Simulation summary

- OH-terminated amorphous SiO2 (4.1 OH nm⁻²), reaction O-H* + MoO2Cl2 → O-MoO2Cl* + HCl at a full inhibitor layer of aniline (bound by aniline + OH* → C6H6N* + H2O; 3.4 per nm²), less one molecule per cell,, 1.45 nm² cell: rev-vdW-DF2//r2SCAN+rVV10 (remark: not checked against measurements; one patch of a glass that a learned potential made; the slab has a lower form) transition-state energy (relative to the separated reactants) 0.36 eV, activation barrier (from the adsorbed state) 0.94 eV, reaction energy (from the separated reactants to the adsorbed products) -0.01 eV, reaction energy (from the separated reactants to the separated products) 0.20 eV